Simulation summary

Formula & Symmetry & Method & Result \\
\hline
NaLi2Rh3O6 & C2/m & r²SCAN & nearest neighbours (Rh–O) 2.04 Å; nearest neighbours (Li–O) 2.18 Å; nearest neighbours (Na–O) 2.26 Å \\
monoclinic Ba4AsI5 & #12 & r2SCAN+rVV10 & energy above hull 53 meV/atom; cohesive energy 3.83 eV/atom; density 4.40 g/cm³; formation energy with spin-orbit coupling -1.894 eV/atom \\